crystal	space group	system	functional	remark	result
Li2Sn2S3	C2/m	-	G₀W₀@r2SCAN (with r2SCAN's spin-orbit coupling added)	-	theoretical spin-orbit-corrected G0W0 minimum direct gap 1.30 eV; theoretical difference between the direct and fundamental band gaps (G0W0+SOC) 0.33 eV
HoMgNi	Cmcm	-	DFT (r2SCAN)	-	E_f -0.33 eV atom⁻¹
In2SeS5	P1	(-111) slab	r2SCAN+rVV10	perhaps lowered by a distortion	surface energy per unit area 0.36 J m⁻²
ScSI	Pmmn	-	optB86b-vdW	-	total magnetic moment per atom 0.00 μB/atom
Nb3W2Mo4	I4/mmm	slab: large	DFT (r2SCAN)	+1.00 eV on another face	r2SCAN-calculated carbon adsorption energy ΔE_C 0.50 eV
PuSi2	P6/mmm	-	DFT (r2SCAN)	-	total magnetic moment per atom 0.00 μB/atom
Mn5FeCo6	Cmmm	(010) slab	DFT (r2SCAN)	-	adsorption energy of intact H2O (r²SCAN) -0.50 eV
NiAs-type TiSb	P63/mmc	-	DFT (r2SCAN)	-	modulus of rigidity (G) 47 GPa; elastic modulus 120 GPa
CaC2O2N2	R3c	-	r2SCAN+rVV10	-	crystallographic density D_x 2.73 g cm⁻³; energy above the convex hull of competing phases -5 meV per atom; energy of cohesion 6.10 eV atom⁻¹
Ir8SiAs23	Pm	(011) slab	DFT (r2SCAN)	-	surface energy per unit area 1.37 J m⁻²
Ta2PdSe6	C2/m	-	r2SCAN+rVV10	-	bulk modulus K 42 GPa
ThRhSb	F-43m	-	DFT (r2SCAN)	-	bulk modulus K 120 GPa